Computed values

compound & case & functional & remark & thermochemical threshold energy at 0 K [eV] \\
\hline
gas-phase ion-pair formation e⁻ + Pt(OH)(acac) → Pt(acac)⁺ + OH⁻ + e⁻ & acac: acetylacetonato & PBE0-D3(BJ)//ωB97X-D3(BJ) & not checked against measurements & 8.93 \\
gas-phase dissociative electron attachment e⁻ + MnCp(CO)2(PF3) → MnCp(CO)2⁻ + PF3 & - & ωB97M-V//ωB97X-D3(BJ) & not checked against measurements; the double hybrid and the other functionals disagree & 0.63 \\